Calculated properties

* Al vacancy on Al-terminated D513 Cu2Al3(0001), topmost atoms moved to the most favorable positions found, as-cut periodicity retained: r²SCAN (remark: not checked against measurements; this form of the face wouldn't be stable in equilibrium) effective energy of formation at 300 °C with respect to the bulk stoichiometric crystal 1.02 eV